Calculated properties

Mo1 Si2 (I4/mmm), 0.2 at.% Mo-rich / PBEsol + transition-state theory with r2SCAN vibrations (remark: the same calculation in r2SCAN missed its lab check on diffusion in compounds; a lower path may exist; may not be converged with the cell's size) / Ea(Df.u., ∥ c, 300 °C) for net transport of whole formula units, non-tracer: 2.96 eV / common logarithm of the c-axis net-transport diffusivity (not the tracer value) of whole formula units in cm²/s at 100 °C: -43.3 / common logarithm of the c-axis net-transport diffusivity (not the tracer value) of whole formula units in cm²/s at 300 °C: -29.3 / common logarithm of the c-axis net-transport diffusivity (not the tracer value) of whole formula units in cm²/s at 400 °C: -25.4